| Formula | Symmetry | System | Theory | Work function [eV] | experiment |
|---|---|---|---|---|---|
| TaNb2W2Si10 | Fmmm | (001) surface, 11.4 Å film | vdW-DF2 | 4.4 | - |
| AlCu3Ni4(100) slab | I4/mmm | 9.0 Å thin film | r²SCAN | 4.8 | - |
| Au4PdSc | - | (010)-cut slab, thickness ≈ 9 Å, indices referred to the ordered cell | rev-vdW-DF2 | 5.2 | - |
| Ag5MgSc4(110) slab | P4/mmm | 9.4 Å thin film | HSE | 3.7 | - |
| Au4Cu4In | I4/m | (100) surface, 8.0 Å film | HSE | 4.4 | - |
| Cr7Mo6(10-11) slab | R-3m | 8.2 Å thin film | GGA-PBEsol | 4.4 | - |
| Co6Ge6Li(10-11) slab | P6/mmm | 7.5 Å thin film | HSE | 4.9 | - |
| BiCaPd(100) slab | Pnma | 14.8 Å thin film | GGA-PBEsol | 4.0 | - |
| C3Cr2NTi2(11-20) slab | R-3m | 7.3 Å thin film | r²SCAN | 4.3 | - |
| Hf2ZnC | Cmcm | (001) surface, 4.5 Å film | HSE | 3.4 | - |
| C2PS3Y6(010) slab | C2/m | 5.6 Å thin film | GGA-PBEsol | 2.8 | - |
| Al6CoCu2Ru(11-20) slab | P3m1 | 6.1 Å thin film | r²SCAN | 4.7 | - |
| Ag4Cu3(100) slab | C2/m | 9.4 Å thin film | HSEsol | 4.4 | - |
| AsCoHfZr(100) slab | P2_1/m | 9.9 Å thin film | mBEEF | 4.0 | - |
| RhRu5(010) slab | Cm | 5.4 Å thin film | GGA-PBEsol | 4.6 | - |
| gallium(010) slab | Cmcm | 4.0 Å thin film | HSE | 4.5 | Ga (orthorhombic, Cmce): work function = 4.2 eV |